First-principles data

[a mean-field microkinetic model on r²SCAN+rVV10//rev-vdW-DF2 (worse than guessing on published processes)] Mo deposition on Mo(110) by thermal ALD (first pulse Mo((CH3)3CN)2(N(CH3)2)2, second pulse O3), doses: 10 Pa for 2 s then 100 Pa for 10 s, with 5 s purges (remark: this model missed its lab check; the model has no sink for the precursor's carbon, so any that stays limits growth; saturation is unsure, as dense layers rebuild the surface; no growth of Mo, with solid MoO2 favoured; that may be false, as this functional puts deposition too far uphill): net Mo gain per ALD cycle at a substrate temperature of 100 °C = 0.00 atoms/nm², net Mo gain per ALD cycle at a substrate temperature of 200 °C = 0.00 atoms/nm², net Mo gain per ALD cycle at a substrate temperature of 300 °C = 0.00 atoms/nm², net Mo gain per ALD cycle at a substrate temperature of 400 °C = 0.00 atoms/nm²